| compound | space group | system | functional | remark | result | observed |
|---|---|---|---|---|---|---|
| corundum-type Ga2O3 | - | (0001) surface, 4.5 Å thick | DFT (PBEsol) | - | conduction band minimum below the vacuum level 3.81 eV | Ga2O3 (C2/m): electron affinity = 4 eV (approximate) |
| CuPt4 | I4/m | (110) surface, 12.9 Å thick | hybrid DFT (HSE06) | - | theoretical band gap 0.00 eV | - |
| VTaB4 | P6/mmm | (11-20) surface, 6.1 Å thick | DFT (PBEsol) | - | work function Φ 5.07 eV | - |
| NbTaBa4Li6N8 | C2 | - | DFT (PBEsol) | - | mean atomic volume 15.0 A^3/atom | - |
| Ag4SiSe4 | Cm | (010) surface, 17.6 Å thick | r²SCAN+D3(BJ) | doubtful: it includes the strain energy of another functional's geometry | E_surf 0.41 J m-2 | - |
| Li2KAs | Pmmn | Mn_Li, 1 out of 32 | r²SCAN+rVV10 | doubtful: the moment doesn't fit the electron count, so bands are partly filled on this k-mesh | theoretical widest band gap in the vicinity of the Fermi level 0.710 eV; theoretical E_gap (HOMO-LUMO) 0.000 eV | - |
| TiF | - | ultrathin sheet | hybrid DFT (HSE06) | - | work function Φ 3.82 eV | - |
| Mg2OS | Pmmn | - | DD-RSH-CAM | - | theoretical widest band gap in the vicinity of the Fermi level 5.204 eV; theoretical E_gap (HOMO-LUMO) 5.204 eV | - |
| Al2Mo3C | P4132 | - | DFT-LDA | doubtful: it includes the strain energy of another functional's geometry | formation enthalpy -0.21 eV per atom | - |
| CrTa2S5Se | Cm | ultrathin sheet, 2-layer | r²SCAN+D3(BJ) | - | net spin moment 0.22 μ_B/atom | - |
| TeSeO4 | Cc | Ti_Se, 1 out of 4 | hybrid DFT (HSE06) | doubtful: two programs disagree under PBEsol | lattice volume change on a per-atom basis -0.733 % | - |
| Al3Ag2La | P6/mmm | Y_La, 1 out of 9 | DFT (r2SCAN) | - | a-axis lattice constant 5.585 angstrom; c-axis length 4.378 angstrom; ⟨d⟩ from the doped site to its 18 NNs 3.413 angstrom; lattice volume change on a per-atom basis -0.663 % | - |